According to r2SCAN meta-GGA, TmZnAsO (space group P4/nmm) has a max. principal κ_L (300 K, BTE, r2SCAN) of 6.97 W/mK.
At the r2SCAN meta-GGA level, K2Zn3SiAs4 (space group C222) shows a max. principal κ_L (300 K, BTE, r2SCAN) of 1.78 W/mK and a relative increase in r²SCAN κ_lat at room temperature on removing phonon-isotope scattering of 0.9 %.